formula	space group	system	method	remark	result
zirconium mononitride (ZrN)	Fm-3m	one Ar atom captured by the N monovacancy, argon with 6 Zr and 12 N in its coordination shell	PBEsol on rescaled r2SCAN geometries	not checked against measurements; the small cell strains the interstitial, raising its energy	binding energy of interstitial argon to the vacancy excluding ZPE (positive for attraction) 4.70 eV; zero-point-corrected vacancy binding energy E_bind of interstitial Ar (ZPE from r2SCAN, positive when binding is favorable) 4.72 eV
rhodium silicide (RhSi)	Pnma	one Ar atom captured by the Rh monovacancy, Ar adjacent to 3 Rh and 5 Si, with off-site displacement of host Si	r2SCAN	not checked against measurements; the small cell strains the interstitial, raising its energy	binding energy of interstitial argon to the vacancy excluding ZPE (positive for attraction) 3.68 eV; vacancy trapping energy of interstitial argon with zero-point correction (positive when trapping is favorable) 3.68 eV
Ni2Al3	P-3m1	one Ar atom captured by the Al monovacancy, lowest of the distinct Al sites, coordination of Ar: 5 Al + 2 Ni, host Ni atoms moved off lattice positions	PBEsol on rescaled r2SCAN geometries	not checked against measurements; includes the vacancy's move to another kind of site	binding energy of interstitial argon to the vacancy excluding ZPE (positive for attraction) 3.30 eV; zero-point-corrected vacancy binding energy E_bind of interstitial Ar (ZPE from r2SCAN, positive when binding is favorable) 3.31 eV
ditantalum nitride (Ta2N)	P-31m	one Ar atom captured by the Ta monovacancy, argon with 4 N and 5 Ta in its coordination shell	RPBE on rescaled r2SCAN geometries	not checked against measurements; the lowest interstitial has a host atom off its site, which may take a high barrier to reach; in the undisturbed crystal it would dissolve less, bind to vacancies more strongly and perhaps move faster	binding energy of interstitial argon to the vacancy excluding ZPE (positive for attraction) 6.24 eV; zero-point-corrected vacancy binding energy E_bind of interstitial Ar (ZPE from r2SCAN, positive when binding is favorable) 6.24 eV
platinum dialuminide (PtAl2)	Fm-3m	one Ar atom captured by the Al monovacancy, argon with 4 Pt and 6 Al in its coordination shell	PBEsol on rescaled r2SCAN geometries	not checked against measurements; the lowest interstitial has a host atom off its site, which may take a high barrier to reach; in the undisturbed crystal it would dissolve less, bind to vacancies much more strongly and perhaps move faster	binding energy of interstitial argon to the vacancy excluding ZPE (positive for attraction) 1.26 eV; zero-point-corrected vacancy binding energy E_bind of interstitial Ar (ZPE from r2SCAN, positive when binding is favorable) 1.26 eV
cobalt aluminide (CoAl)	Pm-3m	one Ar atom captured by the Al monovacancy, argon with 8 Co and 6 Al in its coordination shell	RPBE on rescaled r2SCAN geometries	not checked against measurements; run without spin, though r2SCAN would give the crystal moments; the small cell strains the interstitial, raising its energy	binding energy of interstitial argon to the vacancy excluding ZPE (positive for attraction) 6.42 eV; zero-point-corrected vacancy binding energy E_bind of interstitial Ar (ZPE from r2SCAN, positive when binding is favorable) 6.45 eV
tantalum metal (Ta)	Im-3m	vacancy-trapped argon, Ar coordinated by 9 Ta	RPBE on rescaled r2SCAN geometries	not checked against measurements	binding energy of interstitial argon to the vacancy excluding ZPE (positive for attraction) 4.52 eV; zero-point-corrected vacancy binding energy E_bind of interstitial Ar (ZPE from r2SCAN, positive when binding is favorable) 4.55 eV